According to HSE, substitutional Zr on the Hf site in HfO$_{2}$ (hafnium oxide) (Pca2$_{1}$, no. 29) (charge -1, spin 1/2, about C1 symmetry, nucleus: Hf with 7 O at 2.05 to 2.23 Å, 3.39 Å from the atom with the most spin) (remark: hardly checked against measurements for such a metal; the electron may be partly the host's own; the isotropic part lacks core polarization) has a smallest-magnitude principal value of the ¹⁷⁷Hf hyperfine tensor of -3.32 MHz, a ¹⁷⁷Hf principal hyperfine coupling constant (middle by magnitude) of -5.43 MHz and a hafnium-177 hyperfine interaction tensor eigenvalue farthest from zero of -6.16 MHz.